Calculated properties

* ScSBr (Cmcm, #63): r²SCAN volume 29.1 A^3/atom